Crystal & Symmetry & System & Method & Remark & A$_{iso}$(²⁹Si) [MHz] & Axial spin-dipolar term b of the ²⁹Si A-tensor (A∥ = a$_{iso}$ + 2b) [MHz] \\
\hline
4H-SiC & P6$_{3}$mc, no. 186 & B-F pair (B$_{\mathrm{Si}}$–F$_{\mathrm{C}}$), 4H polytype, charge +1, spin 1/2, on the hexagonal site of Si and the quasi-cubic site of C, about C1 symmetry, nucleus: Si with 1 F at 1.83 Å and 3 C at 1.83 to 1.85 Å, 3.47 Å from the atom with the most spin & PBEsol on HSE06 geometries & this charge is never the stable one; the isotropic part lacks core polarization & -10.1 & -6.66 \\
c-Si & - & Pt-Se pair (Pt$_{\mathrm{Si}}$–Se$_{\mathrm{Si}}$), charge +1, spin 1/2, about C1 symmetry, nucleus: Si with 1 Pt at 2.32 Å and 3 Si at 2.33 to 2.41 Å, 2.32 Å from the atom with the most spin & DFT-HSE06 & sensitive to the k-mesh; rough, as it's sensitive to the k-mesh; the isotropic part lacks core polarization & -48.4 & -9.88 \\